Simulation summary

Within r2SCAN, Nb8Sn (Fmmm) is found to have a volume of 18.4 Å³/atom.
Within r2SCAN, InAlPAs (No. 160) (+1% (0001) biaxial strain) is found to have a volume of 24.6 Å³/atom.
BaIn2S2Se2 (No. 66) was studied in r2SCAN, where its volume equals 30.4 Å³/atom.
Ca2Co3Au (No. 166) (+1% (10-10) biaxial strain) was studied in PBEsol, where its volume equals 16.4 Å³/atom.
Within r2SCAN, TiGaSi (Cmcm) is found to have a volume of 14.9 Å³/atom.
Within HISS, Ti6HfNb2In3 (No. 65) is found to have a volume of 18.5 Å³/atom.
HfPtSn2S8 (No. 12) was studied in PBEsol, where its volume equals 22.2 Å³/atom.
Within rigid-ion Morse (force field), barium metasilicate (BaSiO3) (No. 166) (+2.4% (11-20) biaxial strain) is found to have a volume of 12.7 Å³/atom.